Computed values

When a neutral missing copper atom (v_Cu) (next to 3 Bi, 2 Cu and 3 Sn) in Au₂Cu₄Sn₅Bi (P3m1, No. 156) (36-atom cell) is calculated with DFT (r2SCAN), the average outward movement of the atoms coordinating the defect site is -0.062 Å and the largest displacement of a host atom is 0.122 Å.
We ran r2SCAN+D3(BJ) on a 2D sheet of TaVMo₂O₁₁ (R3m, No. 160) (2 layers) (remark: doubtful) and found that its ionization energy is 9.1 eV.
When a 2D sheet of Bi₃Sb₃S₄Te₅ (P1, No. 1) (2 layers) is calculated with PET-OMAD-S+D3(BJ) (machine-learned potential) (remark: doubtful), the cleavage energy E_cl is 0.7 J/m2.
We ran MACE-MPA-0 (machine-learned potential) on Ru substituting for In (site 1 of 4) in In8P7As (Pmmm) (1 in 16) and found that its energy of substitution is -0.3 eV.
When potassium hexahydridosilicate (K₂SiH₆) (P-3m1, No. 164) is calculated with DFT (r2SCAN), the hole effective mass m_h* harmonically averaged over directions is 0.977 m₀.
We ran BEEF-vdW on a neutral missing platinum atom (v_Pt) (site 1 of 3) in Pt₅AgZn₆ (Cmmm, No. 65) (36-atom cell) and found that its density of states N(E) averaged over approximately E_F ± 0.4 eV is 0.251 states/eV per atom.
When the (100) surface of Nb2Au (P4/nmm) (5.0 Å film) is calculated with hybrid DFT (HSE06) (remark: doubtful: it includes the strain energy of another functional's geometry), the surface energy per unit area is 2.1 J/m2.
When the (11-20) surface of YNi₄GaAl₂ (R-3m, No. 166) (4.0 Å film) is calculated with optPBE-vdW, the work function Φ is 4.4 eV.
We ran PET-MAD-S 1.6 (machine-learned potential) on a neutral antimony-on-indium antisite (Sb_In) (site 3 of 3) in ordered In₀.₃₇₅Al₀.₆₂₅P₀.₇₅Sb₀.₂₅ (Cm, No. 8) (48-atom cell, from the pure elements) and found that its formation energy E_f is 2.4 eV.
When a platinum-on-nickel substitution (Pt_Ni) in Sc₄IrNiCu₂ (R-3m, No. 166) (1 in 4) is calculated with hybrid DFT (HSE06), the density of states N(E) averaged over approximately E_F ± 0.4 eV is 0.518 states/eV per atom.
When Zr₃W₃N₄ (C2, No. 5) is calculated with MACE-MPA-0 (machine-learned potential), the volume per atom is 13 Å3/atom.
When a tungsten-on-tantalum substitution (W_Ta) (site 4 of 4) in Ta₄Cr₂C₃ (P3m1, No. 156) (1 in 16) is calculated with GAM (remark: doubtful: it includes the strain energy of another functional's geometry), the energy of substitution is 0.7 eV.
We ran DFT-LDA on Co₂ZrGe₂ (Fmmm, No. 69) and found that its density of states N(E) averaged over approximately E_F ± 0.4 eV is 0.741 states/eV per atom.
When the (101) surface of PtCuGa₄ (P4/mmm, No. 123) (13.5 Å film) is calculated with DFT (r2SCAN), the work function Φ is 4.4 eV.
When a zinc-on-titanium substitution (Zn_Ti) in cubic strontium titanate (Pm-3m, No. 221) (1 in 8) is calculated with PET-OMat-S (machine-learned potential), the energy of substitution is 8.4 eV.
We ran LAK on the (001) surface of Pb₃SeTe₂ (Immm, No. 71) (6.7 Å film) and found that its work function Φ is 4.7 eV.
When a zinc-on-manganese substitution (Zn_Mn) (site 1 of 2) in Mn₃Co₄Si (I4/mmm, No. 139) (1 in 12) is calculated with MACE-MPA-0 (machine-learned potential), the energy of substitution is 0.4 eV.
When a (111) film of TiAl3 (about 9 Å thick, with Ir for the outermost Al) is calculated with DFT-LDA, the work function Φ is 4.8 eV.
When the (10-10) surface of MgZn2-type Mg₂Eu (16.2 Å film) is calculated with DFT (PBEsol), the surface energy per unit area is 0.7 J/m2.
When a neutral missing titanium atom (v_Ti) in ZrTiMoPd (F-43m, No. 216) (32-atom cell) is calculated with DFT (PBEsol), the density of states N(E) averaged over approximately E_F ± 0.4 eV is 0.698 states/eV per atom.
When the (010) surface of Ca₂Mn₂P₂N (C2/m, No. 12) (7.4 Å film) is calculated with MACE-MPA-0 (machine-learned potential), the surface energy per unit area is 1.3 J/m2.
When Ga₂AlPAs₂ (Imm2, No. 44) is calculated with hybrid DFT (HSE06), the computed E_gap is 2.1 eV.
We ran DFT (r2SCAN) on the (100) surface of Rb2OsCl4Br2 (I4/mmm) (10.7 Å film) and found that its maximum spin magnetic moment on a single atom is 1.580 μ_B.
When Ba₂HfSe₄ (P2₁/m, No. 11) is calculated with hybrid DFT (HSE06), the computed max. energy gap near E_F is 2.966 eV and the computed energy gap between occupied and unoccupied states is 2.966 eV.